Calculations on CuPt-ordered In0.5Ga0.5P (R3m, No. 160) with r2SCAN yield a calculated density of 4.45 g/cm3, a ΔE vs. competing phases of 42 meV per atom and a cohesive energy of 3.41 eV per atom.

With r2SCAN, we obtain for CrTi2VO8 (Cmmm) a calculated density of 4.48 g/cm3, a ΔE vs. competing phases of 47 meV per atom and a cohesive energy of 6.22 eV per atom.

Experiment gives Hg2SnSe4 (thiogallate (defect chalcopyrite), I-4) a density of 7.13 g/cm³ (calculated from lattice parameters, X-ray). Calculations on Hg2SnSe4 (P-42m, No. 111) with r2SCAN+rVV10 yield a calculated density of 6.90 g/cm3 and a cohesive energy of 2.56 eV per atom.

With r2SCAN, we obtain for CeMn2Ga2C (P4/mmm) a calculated density of 7.09 g/cm3, a ΔE vs. competing phases of 9 meV per atom, a cohesive energy of 4.35 eV per atom and a DOS at EF of 0.59 per eV per atom.

With r2SCAN, we obtain for CsAlF4 (C2/c, No. 15) a calculated density of 3.54 g/cm3, a ΔE vs. competing phases of 26 meV per atom and a cohesive energy of 4.93 eV per atom.

Calculations on KCaBiI6 (P312) with vdW-DF-cx yield a calculated density of 4.53 g/cm3 and a ΔE vs. competing phases of 89 meV per atom.

With r2SCAN, we obtain for ordered Zr0.875Ti0.125 (P-6m2, No. 187) a calculated density of 6.26 g/cm3, a ΔE vs. competing phases of 40 meV per atom, a cohesive energy of 5.52 eV per atom and a DOS at EF of 0.80 per eV per atom.

Calculations on Pa2InGe2 (P4/mbm, No. 127) (spin-restricted) with r2SCAN yield a calculated density of 10.74 g/cm3, a cohesive energy of 4.92 eV per atom and a DOS at EF of 1.34 per eV per atom.

Calculations on SrGeOsO6 (P312, No. 149) with r2SCAN yield a calculated density of 6.14 g/cm3, a ΔE vs. competing phases of 12 meV per atom and a cohesive energy of 5.30 eV per atom.

Calculations on Th2RhBi2 (Pn-3m, No. 224) with r2SCAN+D4 yield a calculated density of 10.98 g/cm3, a ΔE vs. competing phases of 113 meV per atom and a DOS at EF of 0.36 per eV per atom.

Calculations on RbCuCrF6 (C2, No. 5) with r2SCAN+U yield a calculated density of 3.88 g/cm3 and a ΔE vs. competing phases of -7 meV per atom.

With r2SCAN, we obtain for U2MoB6 (Pbam) a calculated density of 10.80 g/cm3, a ΔE vs. competing phases of -13 meV per atom, a cohesive energy of 6.57 eV per atom and a DOS at EF of 0.45 per eV per atom.

With r2SCAN, we obtain for Li2MgW2O8 (P-1, No. 2) a calculated density of 6.54 g/cm3, a ΔE vs. competing phases of -4 meV per atom and a cohesive energy of 5.88 eV per atom.

With r2SCAN, we obtain for HfCu2P2 (P-3m1) a calculated density of 8.03 g/cm3, a ΔE vs. competing phases of -78 meV per atom, a cohesive energy of 4.90 eV per atom and a DOS at EF of 0.102 per eV per atom.

With r2SCAN, we obtain for Li3Mn2NiP3 (P4/nmm) a calculated density of 3.38 g/cm3, a cohesive energy of 3.58 eV per atom and a DOS at EF of 0.164 per eV per atom.

Calculations on Li6PdBr6Cl2 (I4/mmm, No. 139) with r2SCAN yield a calculated density of 3.68 g/cm3, a ΔE vs. competing phases of 43 meV per atom and a cohesive energy of 3.13 eV per atom.

With r2SCAN+rVV10, we obtain for Co2PtS3 (P63/mcm) a calculated density of 7.90 g/cm3, a ΔE vs. competing phases of 267 meV per atom, a cohesive energy of 4.46 eV per atom and a DOS at EF of 0.50 per eV per atom.

With r2SCAN, we obtain for Cr2BeB3 (P63/mmc, No. 194) a calculated density of 5.46 g/cm3, a ΔE vs. competing phases of 227 meV per atom, a cohesive energy of 4.99 eV per atom and a DOS at EF of 0.43 per eV per atom.

Calculations on Pr2BC (C2/m, No. 12) with r2SCAN+rVV10 yield a calculated density of 5.63 g/cm3, a ΔE vs. competing phases of -12 meV per atom and a DOS at EF of 0.61 per eV per atom.

With PBE, we obtain for Nb2Mn3Ga (P63/mmc, No. 194) a calculated density of 8.37 g/cm3, a ΔE vs. competing phases of 1 meV per atom, a cohesive energy of 4.92 eV per atom and a DOS at EF of 0.96 per eV per atom.

Calculations on BaCaHf2O6 (Pmc21, No. 26) with r2SCAN yield a calculated density of 7.62 g/cm3, a ΔE vs. competing phases of 45 meV per atom and a cohesive energy of 7.00 eV per atom.

With r2SCAN+U, we obtain for PbCoF6 (R-3) a calculated density of 5.68 g/cm3 and a ΔE vs. competing phases of 17 meV per atom.

With r2SCAN, we obtain for AlMoF6 (R-3) a calculated density of 4.00 g/cm3, a ΔE vs. competing phases of 9 meV per atom and a cohesive energy of 5.04 eV per atom.

Calculations on Fe8Si3O16 (P1) with r2SCAN+U yield a calculated density of 4.69 g/cm3.